First-principles data

hexagonal NdGa₂(101̄2)/cubic SrSe(100) was studied in r2SCAN+rVV10, where its shortest interatomic distance across the interface equals 2.67 angstrom and its dipole potential step across the interface equals 1.15 eV.
cubic LaPb₃(100)/tetragonal BaWO₄(001) was studied in r2SCAN+rVV10 (remark: this method failed a lab check: work of separation), where its work per unit area to separate the interface into two free surfaces equals 0.62 J m-2.
Within r2SCAN with HSE06 band edges, a largely disordered Zr₃Ni gate on a-ZrO₂, with 7 O/nm² at the interface (remark: a learned potential made the glass; doubtful) is found to have a p-SBH of 4.344 eV.
Within r2SCAN+rVV10, PbFCl-type NdSF(001)/rhombohedral RbNdSe₂(101̄1) is found to have a work per unit area to separate the interface into two free surfaces of 0.26 J m-2, a shortest interatomic distance across the interface of 3.13 angstrom and a dipole potential step across the interface of 1.63 eV.
Within HSE06+SOC, the In₀.₈₁₂₅Ga₀.₁₈₇₅As₀.₆₂₅Sb₀.₃₇₅/InAs heterojunction, coherently strained to (001)-oriented GaSb is found to have an electron barrier from the first layer into the second layer of -0.199 eV, a hole barrier from the first layer into the second layer of 0.341 eV, a theoretical bandgap of the first layer of 0.120 eV and a theoretical bandgap of the second layer of 0.263 eV.
the Ti₅Si₃–AlAs(110) interface was studied in r2SCAN with HSE06 band edges (remark: this method failed a lab check: a barrier's change between two contacts on one III–V crystal; this method failed a lab check: a barrier's change between two nitrides or other such compounds on Si or Ge), where its n-SBH equals 0.73 eV and its p-SBH equals 1.27 eV.
Within r2SCAN with HSE06 band edges, WP2 on GaN(10-10) (remark: this method failed its lab check) is found to have an n-SBH of 0.35 eV and a p-SBH of 2.81 eV.
a crystalline Ir₃Ta gate on a-Al₂O₃ was studied in DFT (r2SCAN) (remark: a learned potential made the glass; this method failed its lab check), where its effective work function (EWF) equals 4.812 eV.
the V₂AlC–SiGe(001) interface was studied in r2SCAN with HSE06 band edges (remark: this method failed its lab check), where its n-SBH equals 0.63 eV and its p-SBH equals 0.41 eV.
Within r2SCAN+rVV10 with HSE06 band edges, F-43m BeSe(110) on Fddd RuAl2(111) is found to have a hole barrier from the film into the substrate of -1.88 eV and an electron barrier from the substrate into the film of 0.86 eV.
I4/mmm Dy2O2Te(101) on Imma Zn2SnO4(001) [spinel (100)] was studied in r2SCAN+rVV10 with HSE06 band edges (remark: 4f levels left out), where its hole barrier from the film into the substrate equals 2.19 eV and its electron barrier from the substrate into the film equals 1.04 eV.
trigonal Sb₂Te(0001)/hexagonal CdS(112̄0) was studied in r2SCAN+rVV10, where its shortest interatomic distance across the interface equals 3.09 angstrom and its dipole potential step across the interface equals -0.57 eV.
a film of orthorhombic Zn₂SnO₄(101) [spinel (111)] on cubic HfO₂(111) was studied in r2SCAN+rVV10 with HSE06 band edges, where its hole barrier from the film into the substrate equals 2.33 eV and its electron barrier from the substrate into the film equals -0.29 eV.
Within r2SCAN+rVV10, monolayer MoSi2N4 on TiS2 is found to have an unrelaxed work of separation W_sep of 0.300 J m-2, a vertical separation dz at the interface of 3.265 angstrom, a contact work function of 5.922 eV and an E_vac(with sheet) − E_vac(without sheet) of -0.494 eV.
Within r2SCAN+rVV10, Cmce P(010) on Pnma MoO3(100) is found to have a work per unit area to separate the interface into two free surfaces of 0.28 J m-2, a shortest interatomic distance across the interface of 2.98 angstrom and a dipole potential step across the interface of -1.96 eV.
Fm-3m KF(100) on I-42d ZnCN2(110) was studied in r2SCAN+rVV10, where its work per unit area to separate the interface into two free surfaces equals 0.33 J m-2, its shortest interatomic distance across the interface equals 1.97 angstrom and its dipole potential step across the interface equals -0.89 eV.